Simulation summary

| compound | space group | theory | result |
|---|---|---|---|
| PdNi | P-6m2 | EAM (force field) | frequency of the lowest Γ-point optical mode (negative values denote imaginary frequencies) 98.70 1/cm |
| ordered Hf0.125Ti0.875N | P2/m | DFT (PBEsol) | calculated density 6.773 g/cm^3; mean nearest-neighbour (NN) spacing 2.103 angstrom; lattice constant a 5.205 angstrom; b-axis lattice constant 3.004 angstrom; c-axis lattice parameter 9.959 angstrom; β angle of the conventional unit cell 99.94 deg |
| Cs2Co2ZnO4 | C2/c | PBE+U | mean atomic volume 17.3 Å3/atom |
| Mn3FeSi4 | R3 | SCAN | computed bandgap 0.00 eV |